Ti2SSeTe2 [Pm] / MS-B86bl / density of electronic states g(E) within roughly 0.2 eV on either side of the Fermi level 0.348 states/eV per atom
RhCo2Sn [P4/mmm, #123] / hybrid DFT (HSE06) / total magnetic moment per atom 0.89 Bohr magnetons per atom
CsRbH2I4 [I422, #97] / DFT (r2SCAN) (remark: without LO-TO splitting) / highest Γ-point phonon frequency 761 1/cm
K2AcLaS4 [P2/m] / SOGGA / ΔHf -1.85 eV/atom
Rb2NaTa3O9 [P-3m1, #164] / MACE-MPA-0 (machine-learned potential) / lowest zone-centre optic mode frequency (negative when imaginary) -87.57 1/cm
MgBePH [P3m1, #156] / DFT-PBEsol / lowest zone-centre optic mode frequency (negative when imaginary) 175.1 1/cm
TiZn2Si [C2/m, #12] / PET-MAD-S 1.6 (machine-learned potential) / average volume per atom 14.1 Å³ per atom
MgMn3SeSTe2 [Pm], on the lattice of MgCd3SeSTe2 / hybrid DFT (HSE06) / calculated bandgap 1.56 eV
TaWGeSi3 [P4mm, #99], under biaxial strain of +1.6% in the (100) plane / DFT-PBEsol / density of electronic states g(E) within roughly 0.2 eV on either side of the Fermi level 0.244 states/eV per atom / E_strained − E_unstrained 8.414 meV per atom / average in-plane stress (tensile positive) 5.849 GPa
CdSnGeO5 [C2/c] / MACE-MPA-0 (machine-learned potential) / ΔHf -1.69 eV/atom
NbSi4C5 [I-4m2, #119] / PBEsol+DMFT / long-time d-shell moment in the paramagnet (maximum over sites) 0.172 μ_B / largest instantaneous d-electron local moment 1.652 μ_B / mass enhancement m*/m 1.091
HfZr2B6 [P6/mmm, #191] / MACE-MPA-0 (machine-learned potential) (remark: without LO-TO splitting) / highest Γ-point phonon frequency 739 1/cm